Simulation summary

Q: What does PBEsol at r2SCAN's lattice give for C_N–S_N in zinc blende boron nitride (charge 0, Cs symmetry, atom: the defect's C, with 4 B as neighbours)?
A: The single-atom (Einstein) wavenumber (stiffest axis, with all other atoms held) is 1015 cm-1.

Task: estimate the r2SCAN meta-GGA result for H_i–H_i in cubic zinc monosulfide (charge 0, D2d symmetry, atom: the other of the defect's two H, with 1 H as neighbours).
Answer: single-atom (Einstein) wavenumber (stiffest axis, with all other atoms held) 3048 cm-1, single-atom (Einstein) wavenumber (middle axis, with all other atoms held) 696 cm-1 and single-atom (Einstein) wavenumber (softest axis, with all other atoms held) 374 cm-1

Q: What does r2SCAN meta-GGA give for N_O–Y_Al in sapphire (aluminum(III) oxide) (charge +1, C1 symmetry, atom: the defect's N, with 1 O, 3 Al and 1 Y as neighbours)?
A: The single-atom (Einstein) wavenumber (stiffest axis, with all other atoms held) is 740 cm-1, the single-atom (Einstein) wavenumber (middle axis, with all other atoms held) is 722 cm-1 and the single-atom (Einstein) wavenumber (softest axis, with all other atoms held) is 642 cm-1.

Q: What does r2SCAN meta-GGA give for C on Si's site next to S on C's site in 4H-SiC (P63mc) (4H polytype, charge +1, Cs symmetry, atom: the defect's C, with 3 C as neighbours)?
A: The single-atom (Einstein) wavenumber (stiffest axis, with all other atoms held) is 783 cm-1, the single-atom (Einstein) wavenumber (middle axis, with all other atoms held) is 765 cm-1 and the single-atom (Einstein) wavenumber (softest axis, with all other atoms held) is 475 cm-1.

Q: What does r2SCAN meta-GGA give for B_Ga–N_i in wurtzite gallium mononitride (charge +1, Cs symmetry, atom: the defect's N, with 1 N, 1 B and 1 Ga as neighbours)?
A: The single-atom (Einstein) wavenumber (stiffest axis, with all other atoms held) is 1092 cm-1, the single-atom (Einstein) wavenumber (middle axis, with all other atoms held) is 485 cm-1 and the single-atom (Einstein) wavenumber (softest axis, with all other atoms held) is 361 cm-1.

Q: What does PBEsol at r2SCAN's lattice give for La_Zr–P_Si in zircon (ZrSiO4) (charge -2, C1 symmetry, atom: the defect's P, with 3 O and 1 Si as neighbours)?
A: The single-atom (Einstein) wavenumber (stiffest axis, with all other atoms held) is 719 cm-1.

Q: What does HSE06 at r2SCAN's lattice give for B_Al–V_Al in wurtzite aluminium nitride (charge -1, C1 symmetry, atom: the defect's B, with 4 N as neighbours)?
A: The single-atom (Einstein) wavenumber (stiffest axis, with all other atoms held) is 737 cm-1.

Q: What does r2SCAN meta-GGA give for O_i–O_i in HfZrO4 (hafnium zirconate) (Pc, monoclinic) (polar orthorhombic phase, Hf and Zr in alternate (001) planes, charge 0, at a 3-fold site of O, C1 symmetry, atom: one of the defect's two O, with 1 O, 2 Zr and 1 Hf as neighbours) (remark: the structure may be metastable in r2SCAN)?
A: The single-atom (Einstein) wavenumber (stiffest axis, with all other atoms held) is 698 cm-1, the single-atom (Einstein) wavenumber (middle axis, with all other atoms held) is 550 cm-1 and the single-atom (Einstein) wavenumber (softest axis, with all other atoms held) is 271 cm-1.